DFT results

LiCo₃Rh₄ in No. 123; DFT-r2SCAN; net magnetization 1.36 μB per atom